Simulation summary

* ScBC (Cmcm): r2SCAN meta-GGA V/N 11 A^3/atom
* yttrium cobalt germanide Y3Co2Ge3 (Cmcm): DFT (PBEsol) shear modulus μ 55 GPa, modulus of elasticity in tension 140 GPa
* cadmium indium molybdenum selenide Cd2InMo3Se8 (R-3m): PBEsol+U, on the structure from r2SCAN, of the electrons alone, at long wavelengths optical anisotropy Δn 0.051, index of refraction 3.049
* Mg3TeSe2 (Cmc2_1): r2SCAN+rVV10 dn_avg/dP 2.44 10⁻³ per GPa, largest stress-optical coefficient 10.14 per TPa, highest AO figure of merit for longitudinal acoustic waves 0.70 10⁻¹⁵ s³/kg, highest value of the Brillouin figure n⁷p²/(ρv) 30.4 10⁻⁹ m² s/kg
* Li4RhH4 (I4/m): r2SCAN meta-GGA shear modulus μ 29 GPa, modulus of elasticity in tension 71 GPa
* Sc5Si6 (Cmmm): linear response in r2SCAN electron-phonon mass enhancement parameter λ 0.24
* Li2Ta4O11 (R-3c): HSE06 hybrid DFT V/N 12 A^3/atom
* lanthanum erbium silicide LaEr2Si4 (Immm): phonons alone in r2SCAN, at 300 K conduction-electron mean free path at 300 K calculated with r2SCAN plus any correction for spin-orbit interaction 9.5 nm, electron-phonon resistivity ρe-ph at T = 300 K 31.33 μΩ·cm
* CaYZn10 (Pmmm), (120) surface: r2SCAN meta-GGA γ_surf 1.1 J/m2
* Sc-Fe-Al compound Sc2Fe3Al (P6_3/mmc): r2SCAN meta-GGA D_calc 5.15 g cm⁻³, formation energy with respect to competing phases 10 meV atom⁻¹, crystal binding energy relative to isolated atoms 4.53 eV/atom, electronic DOS g(EF) 0.67 per eV per atom
* chalcopyrite AlAgS2: r2SCAN meta-GGA D_calc 3.89 g cm⁻³, crystal binding energy relative to isolated atoms 4.01 eV/atom [expt.: density = 3.94 g/cm³ (chalcopyrite)]
* SbAs3Te6 (P21/m): AMSET without the carriers' screening of phonons (r2SCAN's bands fitted to HSE06's, with spin-orbit coupling) relative contribution of polar optical phonons to electron scattering in the pure crystal at 900 K 91 %, best-to-worst-axis S²σ ratio at 900 K from AMSET, at the electron concentration that maximizes the best-axis S²σ 3.0, maximum n-type power factor along the best axis at 900 K (AMSET) 13.8 μW/(cm K²), n-type electrical conductivity from AMSET at a carrier density of 10¹⁹ cm⁻³ and T = 900 K 34 S/cm, electron drift mobility μ computed using AMSET at a carrier density of 10¹⁹ cm⁻³ and 900 K 18 cm² V⁻¹ s⁻¹
* K4BeP2 (R-3m): r2SCAN+rVV10 E_f -0.5 eV/atom
* KZnP (P63/mmc): r2SCAN meta-GGA E_f -0.6 eV/atom
* neodymium boride NdB6 (Pm-3m): r2SCAN, from the optical spectrum free-carrier plasma frequency ωp 5.92 eV
* β-Ga2O3: r2SCAN meta-GGA aa component of the lattice thermal conductivity tensor at 300 K (BTE with r2SCAN force constants) 13.49 W m⁻¹ K⁻¹, κph(300 K) parallel to b from the Peierls–Boltzmann equation at the r²SCAN level 22.24 W m⁻¹ K⁻¹, lattice thermal conductivity along [001] at 300 K obtained by solving the BTE with r2SCAN force constants 16.49 W m⁻¹ K⁻¹, phonon mean-free-path at a normalised accumulated thermal conductivity of 0.5 at 300 K (Peierls–Boltzmann equation, r²SCAN) 72.5 nm, directionally averaged lattice thermal conductivity κl at 300 K for a monoisotopic composition (Peierls–Boltzmann equation, r2SCAN) 17.67 W m⁻¹ K⁻¹, τ_4ph⁻¹/τ_tot⁻¹ for heat-carrying modes (r2SCAN-BTE, T = 300 K) 4.9 % [expt.: thermal conductivity = 21 W/(m K) (β)]